According to HSE, rhombohedral Be3ZnSTe3 (space group R3m) has a calculated band gap of 2.6 eV. According to HSE12s, trigonal Hf2SnS4Se2 (space group P3m1) has a calculated band gap of 1.3 eV.